First-principles data

| formula | system | functional | remark | result |
|---|---|---|---|---|
| amorphous In-Ga-Zn-O (In:Ga:Zn = 3:2:1) | nearest metal to an H on metal at an O vacancy holding one H (charge -1; with two electrons trapped on metals) | r2SCAN ΔSCF | not checked against measurements; a learned potential made the glass; without the cell's charged background, about 0.2 eV higher per unit of positive charge; most sites may ionize in a larger cell; some sites include a lasting rearrangement of the glass; most sites are probably less stable than at charge +1 | E$_{b}$(Zn 2p, highest of 4 Zn sites) − E$_{b}$(Zn 2p, defect-free film mean) 0.44 eV |
| midpoint configuration between AbC AcB and AbC BaC in antiparallel-stacked bilayer MgCl$_{2}$ | stacking sequence read from the bottom up, capital letters denote anions | optB86b-vdW | not checked against measurements | energy measured from that of the AbC AcB stacking sequence 9.91 meV per unit cell; spacing of the atomic planes bounding the van der Waals gap 3.184 Å |